{"formula": "AuVSe2", "sg": "P63/mmc", "xc": "r²SCAN", "mean Bader atomic volume of gold [Å³]": 26.0, "mean Bader atomic volume of vanadium [Å³]": 10.6, "mean Bader atomic volume of selenium [Å³]": 23.4}
{"formula": "CaSn2O3", "sg": "Pnma", "xc": "r²SCAN+rVV10", "mean Bader atomic volume of calcium [Å³]": 11.9, "mean Bader atomic volume of tin [Å³]": 25.5, "mean Bader atomic volume of oxygen [Å³]": 14.9}
{"formula": "Sr4GeSe5", "sg": "I4", "xc": "r²SCAN+rVV10", "mean Bader atomic volume of strontium [Å³]": 19.4, "mean Bader atomic volume of germanium [Å³]": 21.6, "mean Bader atomic volume of selenium [Å³]": 38.7}
{"formula": "Ca2Ag2Ga3", "sg": "C2/m", "xc": "r²SCAN", "mean Bader atomic volume of calcium [Å³]": 14.7, "mean Bader atomic volume of silver [Å³]": 25.1, "mean Bader atomic volume of gallium [Å³]": 22.4}